First-principles data

* HfGeS (space group P4/nmm, No. 129): r2SCAN+rVV10 density 9.11 g/cm³, energy above competing phases -63 meV/atom, cohesive energy 5.84 eV/atom, states at Fermi level 0.13 per eV per atom [expt.: density 9.09 g/cm³ (tetragonal, X-ray density)]
* Mg2HgTe3 (space group Cc, No. 9): r2SCAN+rVV10 density 5.17 g/cm³, energy above competing phases 12 meV/atom, cohesive energy 2.69 eV/atom
* Zr2WSi2 (space group P4/mbm, No. 127): DFT (r2SCAN) density 8.24 g/cm³, energy above competing phases 27 meV/atom, cohesive energy 6.51 eV/atom, states at Fermi level 0.28 per eV per atom
* Hg2ZnS3 (space group Imm2, No. 44): r2SCAN+rVV10 density 6.69 g/cm³, energy above competing phases 38 meV/atom, cohesive energy 2.51 eV/atom
* RhAuBi4 (space group P21/c): r2SCAN+rVV10 density 12.14 g/cm³, energy above competing phases 24 meV/atom, cohesive energy 3.40 eV/atom, states at Fermi level 0.36 per eV per atom
* NaGd4S5 (space group I4/m, No. 87): DFT (r2SCAN) density 6.14 g/cm³, energy above competing phases 5 meV/atom, cohesive energy 5.39 eV/atom, states at Fermi level 0.33 per eV per atom
* SrSn3S4 (space group Pm, No. 6): DFT (r2SCAN) density 4.65 g/cm³, energy above competing phases 36 meV/atom, cohesive energy 3.87 eV/atom
* AgInSnS4 (space group Imma, No. 74): DFT (r2SCAN) density 4.92 g/cm³, energy above competing phases -22 meV/atom, cohesive energy 3.47 eV/atom [expt.: AgInSnS4 (spinel, Fd-3m): density 4.923 g/cm³ (X-ray density)]
* SrSn4 (space group Cmcm): DFT (r2SCAN) density 6.44 g/cm³, energy above competing phases 69 meV/atom, cohesive energy 3.26 eV/atom, states at Fermi level 0.46 per eV per atom
* BaAlO(BO3) (space group C2/c), no spin: DFT (r2SCAN) density 3.74 g/cm³, cohesive energy 6.42 eV/atom
* ordered Mg0.75Cd0.25Se (space group P-43m, No. 215): DFT (r2SCAN) density 3.87 g/cm³, energy above competing phases 5 meV/atom, cohesive energy 3.33 eV/atom
* AuSbF6 (space group R-3): DFT (r2SCAN) density 5.58 g/cm³, energy above competing phases 61 meV/atom, cohesive energy 3.36 eV/atom
* antiperovskite Ca3TlN: DFT (r2SCAN) density 4.73 g/cm³, energy above competing phases 27 meV/atom, cohesive energy 3.39 eV/atom, states at Fermi level 0.55 per eV per atom
* Na6FeO4 (space group Cmc21, No. 36): r2SCAN+U density 2.94 g/cm³, energy above competing phases 58 meV/atom
* Ba4SrO5 (space group R-3m): r2SCAN+rVV10 density 5.91 g/cm³, energy above competing phases 15 meV/atom, cohesive energy 5.37 eV/atom
* CuIn3Sb2Te2 (space group P-4m2): DFT (r2SCAN) density 5.74 g/cm³, energy above competing phases 11 meV/atom, cohesive energy 2.89 eV/atom